## tetragonal AgPtW [No. 129], +2.4% isotropic strain within the (001) plane
r2SCAN results
minimum optical phonon frequency ω_min at the Γ point (imaginary modes negative): 17.24 cm^-1